Ba2La3Sn4 [P21/c] | r2SCAN meta-GGA | mean net atomic charge of Ba from Bader analysis: 1.20 e | mean net atomic charge of La from Bader analysis: 1.33 e | mean net atomic charge of Sn from Bader analysis: -1.60 e
Ti11Ir4Ga9 [Cmmm] | r2SCAN meta-GGA | mean net atomic charge of Ti from Bader analysis: 1.23 e | mean net atomic charge of Ir from Bader analysis: -1.83 e | mean net atomic charge of Ga from Bader analysis: -0.68 e
BaSr2MgSe4 [Cmcm] | r2SCAN+rVV10 | mean net atomic charge of Ba from Bader analysis: 1.49 e | mean net atomic charge of Sr from Bader analysis: 1.50 e | mean net atomic charge of Mg from Bader analysis: 1.64 e | mean net atomic charge of Se from Bader analysis: -1.53 e
Cs3FeSe3 [Cmce] | r2SCAN+rVV10 | mean net atomic charge of Cs from Bader analysis: 0.77 e | mean net atomic charge of Fe from Bader analysis: 1.03 e | mean net atomic charge of Se from Bader analysis: -1.12 e
LiCeGe2 [Pnma] | r2SCAN meta-GGA | mean net atomic charge of Li from Bader analysis: 0.85 e | mean net atomic charge of Ce from Bader analysis: 1.42 e | mean net atomic charge of Ge from Bader analysis: -1.13 e
CsRbSiTeS2 [C2/m] | r2SCAN+rVV10 | mean net atomic charge of Cs from Bader analysis: 0.81 e | mean net atomic charge of Rb from Bader analysis: 0.81 e | mean net atomic charge of Si from Bader analysis: 2.19 e | mean net atomic charge of Te from Bader analysis: -0.94 e | mean net atomic charge of S from Bader analysis: -1.43 e
Hf2Ni2Sn [Cmmm] | r2SCAN meta-GGA | mean net atomic charge of Hf from Bader analysis: 1.52 e | mean net atomic charge of Ni from Bader analysis: -1.16 e | mean net atomic charge of Sn from Bader analysis: -0.73 e
C16H14O2 [P21] | r2SCAN+rVV10 | mean net atomic charge of C from Bader analysis: 0.09 e | mean net atomic charge of H from Bader analysis: 0.07 e | mean net atomic charge of O from Bader analysis: -1.17 e
langbeinite-type Cs2Mg2W3O12 | r2SCAN meta-GGA | mean net atomic charge of Cs from Bader analysis: 0.89 e | mean net atomic charge of Mg from Bader analysis: 1.79 e | mean net atomic charge of W from Bader analysis: 2.93 e | mean net atomic charge of O from Bader analysis: -1.18 e
Li2In2GeS6 [Cc] | r2SCAN meta-GGA | mean net atomic charge of Li from Bader analysis: 0.90 e | mean net atomic charge of In from Bader analysis: 1.36 e | mean net atomic charge of Ge from Bader analysis: 1.45 e | mean net atomic charge of S from Bader analysis: -1.00 e
C14H11O4Rb [C2/c] | r2SCAN+rVV10 | mean net atomic charge of Rb from Bader analysis: 0.91 e | mean net atomic charge of H from Bader analysis: 0.11 e | mean net atomic charge of C from Bader analysis: 0.21 e | mean net atomic charge of O from Bader analysis: -1.27 e
MgSn2O2(PO4)2 [Fdd2] | r2SCAN meta-GGA | mean net atomic charge of Mg from Bader analysis: 1.78 e | mean net atomic charge of Sn from Bader analysis: 2.67 e | mean net atomic charge of P from Bader analysis: 3.89 e | mean net atomic charge of O from Bader analysis: -1.49 e
Co3NiSi8 [Pm-3m] | r2SCAN meta-GGA | mean net atomic charge of Co from Bader analysis: -1.13 e | mean net atomic charge of Ni from Bader analysis: -1.12 e | mean net atomic charge of Si from Bader analysis: 0.56 e
BiMnCr2O8 [Cmmm] | r2SCAN+U | mean net atomic charge of Bi from Bader analysis: 2.66 e | mean net atomic charge of Mn from Bader analysis: 2.05 e | mean net atomic charge of Cr from Bader analysis: 2.01 e | mean net atomic charge of O from Bader analysis: -1.09 e
Ag6PdF8 [P-31m] | r2SCAN meta-GGA | mean net atomic charge of Ag from Bader analysis: 0.76 e | mean net atomic charge of Pd from Bader analysis: 1.22 e | mean net atomic charge of F from Bader analysis: -0.72 e
Ca6ZnIn5 [Cmmm] | r2SCAN meta-GGA | mean net atomic charge of Ca from Bader analysis: 1.31 e | mean net atomic charge of Zn from Bader analysis: -1.12 e | mean net atomic charge of In from Bader analysis: -1.34 e
ordered Na1.5Li0.5CeS3 [C2/m] | r2SCAN meta-GGA | mean net atomic charge of Na from Bader analysis: 0.86 e | mean net atomic charge of Li from Bader analysis: 0.92 e | mean net atomic charge of Ce from Bader analysis: 1.97 e | mean net atomic charge of S from Bader analysis: -1.24 e
ZrAgZn [P-6m2] | r2SCAN meta-GGA | mean net atomic charge of Zr from Bader analysis: 1.21 e | mean net atomic charge of Ag from Bader analysis: -0.83 e | mean net atomic charge of Zn from Bader analysis: -0.38 e
Sc3Rh3Ga8 [Immm] | r2SCAN meta-GGA | mean net atomic charge of Sc from Bader analysis: 1.58 e | mean net atomic charge of Rh from Bader analysis: -0.99 e | mean net atomic charge of Ga from Bader analysis: -0.22 e
YCl (yttrium monochloride) [R-3m] | r2SCAN+rVV10 | mean net atomic charge of Cl from Bader analysis: -0.80 e
Tl2HgCl4 [Pbam] | r2SCAN+rVV10 | mean net atomic charge of Tl from Bader analysis: 0.74 e | mean net atomic charge of Hg from Bader analysis: 0.95 e | mean net atomic charge of Cl from Bader analysis: -0.61 e
Zr3Ag4Zn2 [Cccm] | r2SCAN meta-GGA | mean net atomic charge of Zr from Bader analysis: 1.17 e | mean net atomic charge of Ag from Bader analysis: -0.72 e | mean net atomic charge of Zn from Bader analysis: -0.31 e
YMg2Ir [Cmcm] | r2SCAN meta-GGA | mean net atomic charge of Y from Bader analysis: 1.52 e | mean net atomic charge of Mg from Bader analysis: 1.22 e | mean net atomic charge of Ir from Bader analysis: -3.95 e
CuTaF6 [I4/m] | r2SCAN meta-GGA | mean net atomic charge of Cu from Bader analysis: 0.97 e | mean net atomic charge of Ta from Bader analysis: 3.24 e | mean net atomic charge of F from Bader analysis: -0.70 e